Calculated properties

r2SCAN gives Mg3InN3 (P2/m) a calculated density of 4.06 g/cc and a cohesive energy of the solid of 3.77 eV atom⁻¹.
r2SCAN predicts that a Ba₃SbN(101̄1) slab (P6₃/mmc, #194) (remark: may be polar) has a surface energy of 0.5 J/m^2.
r2SCAN gives a Ga₅Rh(100) slab (I4/mcm, #140) a workfunction of 4.2 eV.
r2SCAN predicts that Al₃BeCo₄Fe₄Si₄ (P4̄3m, #215) has a bulk modulus of 243 GPa.
HSE06 predicts that Cu₂SiTe₃ (Cmc2₁, #36) has a volume of 26 Å³ per atom.
PBEsol predicts that Ti5InGaC3 (R3m) has a calculated density of 5.79 g/cc, an E_compound − E_competing phases of 3 meV atom⁻¹ and a DOS at E_F of 0.30 per eV per atom.
r2SCAN gives Bi₃Ga₄As (I4̄2m, #121) an elastic shear modulus of 29 GPa and a modulus of elasticity in tension of 72 GPa.
r2SCAN+U predicts that a beta-chromium phosphate(112) slab (Cmcm, #63) has a surface energy of 1.1 J/m^2.
r2SCAN predicts that t-aluminum fluoride has a net magnetic moment μ of 0.0 Bohr magnetons per atom.
HSE06+D3 gives GaIn₂SiS₃ (P3̄m1, #164) a volume of 23 Å³ per atom.
r2SCAN gives GaLaGeO₅ (P1̄, #2) a calculated density of 6.01 g/cc, an E_compound − E_competing phases of 19 meV atom⁻¹ and a cohesive energy of the solid of 5.67 eV atom⁻¹.
r2SCAN predicts that raspite (lead tungstate) (P2₁/c, #14) has a net magnetic moment μ of 0.0 Bohr magnetons per atom.